DFT results

Formula & Space group & Case & Theory & Remark & Result & experiment \\
\hline
AuAg & Fd-3m & - & DFT-PBEsol & - & EPC constant λ 0.161; mean free path le of conduction electrons at 300 K 35.69 nm & - \\
Hf2Ti2CN2 & Imm2 & - & DFT-PBEsol & - & formation energy -1.37 eV atom⁻¹ & - \\
NaHSe (sodium hydrogen selenide) & I4mm, #107 & - & HSEsol & - & calculated E_gap 2.96 eV & - \\
BeCd3Se4 & I-42m, #121 & constrained to the BeZn3Se4 lattice & PET-MAD-S 1.6 (machine-learned potential) & - & lowest optical phonon frequency at Γ (imaginary shown as negative) -26.51 cm-1 & - \\
GaPdSc & P-6m2, #187 & - & DFT-HSE06 & - & calculated E_gap 0.00 eV & - \\
hcp aluminum & - & -1.6% uniaxial deformation along [0001] & DFT-PBEsol & without LO-TO splitting & highest optical phonon frequency at Γ 337 cm-1 & - \\
RbIrF6 (rubidium hexafluoroiridate(V)) & R-3m, #166 & - & DFT-r2SCAN & - & unit cell dimension a 7.764 Å; cell length c 7.517 Å; theoretical density 4.973 g cm⁻³; average nearest-neighbor distance ⟨dNN⟩ 2.021 Å & - \\
Au2La2OS5 & P1, #1 & - & optB88-vdW & doubtful & harmonic average of the effective mass of holes over crystal directions 1.762 m₀ & - \\
OSSb & I4/mmm, #139 & +2% uniaxial deformation along [110] & DFT-HSE06 & - & lowest optical phonon frequency at Γ (imaginary shown as negative) -136.1 cm-1 & - \\
Cd2SSe4Zn3 & Cm, #8 & - & DFT-PBEsol & - & harmonic average of the effective mass of holes over crystal directions 0.221 m₀; shear modulus (VRH average) 23.07 GPa; Hill Young's modulus EH 61.48 GPa; Γ-point frequency of the computational cell's topmost phonon branch 308.0 cm-1; ν (Hill average) 0.333; longitudinal sound velocity vl (polycrystalline) 4.142 km/s & - \\
La2MgSr & Pmm2, #25 & - & HSEsol & - & density of states within about 0.2 eV of the Fermi energy 1.019 states/eV per atom; average Fermi velocity 3.154 10⁵ m/s & - \\
Cs4BaSr3Bi4 & I-42m & -0.8% biaxial strain in the (001) plane & DFT-r2SCAN & - & cell volume per atom 51.4 Å^3/atom & - \\
As3Ga3InN & Cm, #8 & - & DFT-HSE06 & - & cell volume per atom 20.9 Å^3/atom & - \\
wurtzite cadmium selenide & - & - & PET-OMat-S (machine-learned potential) & - & average κL at 300 K 8.483 W/(m K); κL (⊥ c, 300 K) 7.954 W/(m K); c-axis lattice thermal conductivity at 300 K 9.540 W/(m K); lattice thermal conductivity (κxx + κyy + κzz)/3 at 300 K with one isotope per element 8.655 W/(m K) & thermal conductivity = 0.09 W/(cm K) (hexagonal), thermal conductivity = 6.2 W/(m K) (hexagonal, point group 6mm, single crystal, in the basal plane, 293 K), thermal conductivity = 6.9 W/(m K) (hexagonal, single crystal, along c) \\
AgSSe2SrY & Cmcm, #63 & - & DFT-r2SCAN & - & formation energy -1.81 eV atom⁻¹ & - \\
ZrS (zirconium monosulfide) & P4/nmm, #129 & -0.8% equibiaxial strain in (110) & DFT-PBEsol & doubtful & average Fermi velocity 5.186 10⁵ m/s & - \\